Simulation summary

According to PBE, wolframite-type zinc tungstate(001) surface (7.5 Å thick film) has an E_vac − E_CBM of 4.82 eV.